Q: What does r²SCAN+rVV10//rev-vdW-DF2 give for the surface reaction Ru(CH$_{3}$)(ads) + H(ads) → Ru(ads) + CH$_{4}$(ads) on Ru(0001) (remark: the same calculation in rev-vdW-DF2 missed its lab check; only an estimate, as no saddle converged)?
A: The activation energy relative to the separately adsorbed reactants is 0.88 eV.

Task: estimate the rev-vdW-DF2 result for the reaction Al(C2H5)3Cl* + TiCl3* → Al(C2H5)2Cl* + Ti(C2H5)Cl3* on Al-terminated γ-TiAl(110) (remark: this method missed its lab check; the barrier may be too low, as DFT didn't follow the whole path).
Answer: activation energy relative to the separately adsorbed reactants 0.32 eV

Q: What does rev-vdW-DF2 give for the reaction NiCp(NO)* + O* → Ni(cyclo[CCHCHCHCH])(NO)* + OH* on Ni(111) (remark: this method missed its lab check)?
A: The activation energy relative to the separately adsorbed reactants is 1.19 eV.

Q: What does RPBE//rev-vdW-DF2 give for the reaction NH* + O* → OH* + N* on Si-terminated tetragonal MoSi2(112)?
A: The activation energy relative to the separately adsorbed reactants is 0.55 eV.

Q: What does RPBE//rev-vdW-DF2 give for the Langmuir–Hinshelwood step SiF* + H* → HF* + Si* on Si-terminated NiSi$_{2}$(111)?
A: The activation energy relative to the separately adsorbed reactants is 1.83 eV.

Task: estimate the rev-vdW-DF2 result for *H$_{2}$O + *Cl → *HCl + *OH on W(110) (remark: this method missed its lab check).
Answer: activation energy relative to the separately adsorbed reactants 1.48 eV

Task: estimate the RPBE//rev-vdW-DF2 result for H* + RuF$_{2}$* → HF* + RuF* on Ru/Si-terminated CsCl-type RuSi(110).
Answer: activation energy relative to the separately adsorbed reactants 0.57 eV

Task: estimate the optB88-vdW//rev-vdW-DF2 result for the reaction SiI* + H* → HI* + Si* on Si-terminated NbSi2(10-12) (remark: the same calculation in rev-vdW-DF2 missed its lab check; a pose with a barely broken bond is lower; the saddle is mainly another motion than the bond's breaking).
Answer: activation energy relative to the separately adsorbed reactants 1.96 eV

Task: estimate the optB88-vdW//rev-vdW-DF2 result for the reaction Mo((CH3)3CN)2Cl2* + O* → Mo(CH3C(CH2)(CH3)N)((CH3)3CN)Cl2* + OH* on Mo(110) (remark: the same calculation in rev-vdW-DF2 missed its lab check).
Answer: activation energy relative to the separately adsorbed reactants 1.50 eV

Task: estimate the optB88-vdW//rev-vdW-DF2 result for *CH$_{3}$N(CH$_{3}$)CH$_{2}$C(CH$_{2}$)O + *O → *CH$_{3}$N(CH$_{3}$)CHC(CH$_{2}$)O + *OH on Cu(111) (remark: the same calculation in rev-vdW-DF2 missed its lab check).
Answer: activation energy relative to the separately adsorbed reactants 0.74 eV

Task: estimate the rev-vdW-DF2 result for the reaction Ti(Cp)* + H* → Ti* + CpH* on N/Ti-terminated TiN(100) (remark: this method missed its lab check; a lower minimum lies just before the saddle).
Answer: activation energy relative to the separately adsorbed reactants 2.12 eV

Task: estimate the optB88-vdW//rev-vdW-DF2 result for the reaction Al(N(CH3)2)3* + Ti(N(CH3)2)2Cl2* → Al(N(CH3)2)3Cl* + Ti(N(CH3)2)2Cl* on Al-terminated Al3Ti(110) (remark: the same calculation in rev-vdW-DF2 missed its lab check; close to its periodic image, so may depend on the cell's size; a much lower path may exist).
Answer: activation energy relative to the separately adsorbed reactants 1.37 eV

Q: What does r²SCAN+rVV10//rev-vdW-DF2 give for the surface step NH$_{3}$* + F* → NH$_{2}$* + HF* on the Al/Ni-terminated (110) face of NiAl (remark: the same calculation in rev-vdW-DF2 missed its lab check)?
A: The activation energy relative to the separately adsorbed reactants is 1.35 eV.

Task: estimate the optB88-vdW//rev-vdW-DF2 result for the reaction of adsorbed cyclo[CCH(O)CH$_{2}$CH$_{2}$CCHCH$_{2}$CH] with adsorbed O to adsorbed cyclo[CCH(O)CH$_{2}$CH$_{2}$CCHCHCH] and OH on Rh(211) (remark: the same calculation in rev-vdW-DF2 missed its lab check).
Answer: activation energy relative to the separately adsorbed reactants 1.47 eV

Q: What does optB88-vdW//rev-vdW-DF2 give for the reaction Al(C2H5)3* + IrF6* → Al(C2H5)3F* + IrF5* on Al/Ir-terminated IrAl(110) (remark: the same calculation in rev-vdW-DF2 missed its lab check; a bond is so stretched that an adsorbate may be little more than its pieces; the surface itself rearranges; the barrier may be far too high, as the path may not begin at the reactant's lowest pose; only an estimate, as no saddle converged)?
A: The activation energy relative to the separately adsorbed reactants is 0.96 eV.

Q: What does optB88-vdW//rev-vdW-DF2 give for the bimolecular surface reaction of CoCl$_{2}$ and Si(CH$_{3}$)$_{3}$ adsorbates to CoCl and SiCl(CH$_{3}$)$_{3}$ adsorbates on the (0001) face of cobalt (remark: the same calculation in rev-vdW-DF2 missed its lab check; the saddle is only one stage's, and another may be higher; DFT didn't follow the whole path)?
A: The activation energy relative to the separately adsorbed reactants is 1.42 eV.

Task: estimate the rev-vdW-DF2 result for the reaction MoNF3* + H* → MoNF2* + HF* on Mo/N-terminated β-Mo2N(001) (remark: this method missed its lab check).
Answer: activation energy relative to the separately adsorbed reactants 2.30 eV

Task: estimate the RPBE//rev-vdW-DF2 result for the reaction Hf(N(CH3)2)2(NH2)* + H* → Hf(N(CH3)2)(NH2)* + HN(CH3)2* on Hf/N-terminated HfN(100) (remark: the program warned about an electronic state; a lower minimum lies just before the saddle; only an estimate, as no saddle converged).
Answer: activation energy relative to the separately adsorbed reactants 1.04 eV

Q: What does RPBE//rev-vdW-DF2 give for the reaction RhCl(CO)2* + AlH3* → AlH3Cl* + Rh(CO)2* on Al/Rh-terminated RhAl(110) (remark: further bonds break past the saddle)?
A: The activation energy relative to the separately adsorbed reactants is 0.68 eV.

Q: What does optB88-vdW//rev-vdW-DF2 give for the reaction ScCp2Cl* + Al(N(CH3)2)2* → ScCp2* + Al(N(CH3)2)2Cl* on Al/Sc-terminated Al3Sc(111) (remark: the same calculation in rev-vdW-DF2 missed its lab check)?
A: The activation energy relative to the separately adsorbed reactants is 0.50 eV.

Task: estimate the optB88-vdW//rev-vdW-DF2 result for the reaction Ta((CH3)3CN)(N(CH3)2)3* + H* → Ta((CH3)3CN)(N(CH3)2)2* + HN(CH3)2* on Al-terminated Al3Ta(110) (remark: the same calculation in rev-vdW-DF2 missed its lab check).
Answer: activation energy relative to the separately adsorbed reactants 1.23 eV

Q: What does RPBE//rev-vdW-DF2 give for the reaction CH2C(O)CCO* + O* → CHC(O)CCO* + OH* on Ir(211)?
A: The activation energy relative to the separately adsorbed reactants is 2.07 eV.

Q: What does r²SCAN+rVV10//rev-vdW-DF2 give for the reaction Ir(EtCp)* + H* → Ir* + EtCpH* on Si-terminated IrSi(011) (axes b < a < c) (EtCpH: 1-ethylcyclopentadiene) (remark: the same calculation in rev-vdW-DF2 missed its lab check; the saddle is only one stage's, and another may be higher; a much lower path may exist; DFT didn't follow the whole path)?
A: The activation energy relative to the separately adsorbed reactants is 2.86 eV.

Q: What does rev-vdW-DF2 give for the reaction TiI4* + SiCl3* → TiI3* + SiCl3I* on Si-terminated C49-TiSi2(021) (axes a < c < b) (remark: this method missed its lab check; the surface itself rearranges; close to its periodic image, so may depend on the cell's size; further bonds break past the saddle)?
A: The activation energy relative to the separately adsorbed reactants is 0.94 eV.

Task: estimate the optB88-vdW//rev-vdW-DF2 result for WOCl$_{4}$* + SiH$_{3}$* → WOCl$_{3}$* + SiH$_{3}$Cl* on tetragonal WSi$_{2}$(112) (Si termination) (remark: the same calculation in rev-vdW-DF2 missed its lab check; further bonds break past the saddle).
Answer: activation energy relative to the separately adsorbed reactants 1.20 eV

Task: estimate the RPBE//rev-vdW-DF2 result for the Langmuir–Hinshelwood reaction of Ta(NH)F$_{2}$* with H* yielding Ta(NH)F* and HF* on N-terminated epsilon-TaN(10-11) (remark: freeing the products takes more than this barrier; only an estimate, as no saddle converged; a reactant or product has no intact minimum).
Answer: activation energy relative to the separately adsorbed reactants 2.65 eV

Q: What does rev-vdW-DF2 give for the reaction NH3* + F* → NH2* + HF* on Si-terminated CoSi2(111) (remark: this method missed its lab check; a lower minimum lies just before the saddle)?
A: The activation energy relative to the separately adsorbed reactants is 1.24 eV.

Task: estimate the rev-vdW-DF2 result for Al(CH$_{3}$CH(CH$_{2}$)CH$_{3}$)2* + CuI* → Al(CH$_{3}$CH(CH$_{2}$)CH$_{3}$)2I* + Cu* on the Al-terminated θ-CuAl$_{2}$(001) surface (remark: this method missed its lab check; the barrier may be too low, as DFT didn't follow the whole path).
Answer: activation energy relative to the separately adsorbed reactants 0.82 eV